Q: What does PBEsol give for HfV6P4 (P-6m2, #187)?
A: The cell volume per atom is 13 Å3/atom.